compound; space group; functional; Debye temperature Θ_D from the average sound velocity [K]
PbCaSr2Se4; P2/m; r2SCAN meta-GGA; 256.4
Nb5C2; C2/c; DFT (PBEsol); 424.6
NaNi2In2; P-1; r2SCAN meta-GGA; 223.8
RuCo2Pt2Al5; Amm2; PET-OMat-S (machine-learned potential); 406.3
Sb6Te3Se; Pm; PET-MAD-S 1.6 (machine-learned potential); 171.4
RhZr3N; Cmcm; DFT (PBEsol); 409.1
Sn4Au4Cu3In; C2/m; DFT (PBEsol); 180.6
GaInNAs; Pmc2_1; DFT (PBEsol); 327.5
Ba4TeSeH4; Cmmm; HSE06 hybrid DFT; 208.2
Zr4HfCN4; Imm2; DFT (PBEsol); 640.9
CuPtRhNb; I-4m2; DFT (PBEsol); 378.4
PtNiSi2; Pmn2_1; PET-OMat-S (machine-learned potential); 364.8